Computed values

When a near-interface hydrogen interstitial in HfO2/SiO2/strained Si0.75Ge0.25(001) (lattice-matched in plane to Si) (0.4 Å into the Si0.75Ge0.25 from interface 4, the lower (001) face of Si0.75Ge0.25 against SiO2, bonded to 2 Si at charge +1, bonded to 1 Si at charge -1) is calculated with HISS (remark: one site in one model; one charge is only metastable; its depth differs with its charge; the same calculation in HSE06 missed its lab check), the transition level above valence band of Si0.75Ge0.25 (0/-1) is -0.65 eV.
We ran TASK on a near-interface Si vacancy in a pseudomorphic Si0.75Ge0.25/Si(001) heterostructure (0.7 Å into the Si0.75Ge0.25 from interface 1, at a site bonded to 1 Ge + 3 Si) (remark: one site in one model; the same calculation in HSE06 missed its lab check) and found that its transition level above valence band of Si0.75Ge0.25 (0/-1) is 0.34 eV and its transition level above valence band of Si0.75Ge0.25 (-1/-2) is 0.48 eV.
When a Si dangling bond (backed by two Si and one Ge) near the interface of nitrided SiO2 on Si0.75Ge0.25(110) strained to Si (0.7 Å into the Si0.75Ge0.25 from interface 1) is calculated with TASK (remark: one site in one model; the same calculation in HSE06 failed its lab check on Si and SiC), the transition level above valence band of Si0.75Ge0.25 (0/-1) is 0.47 eV.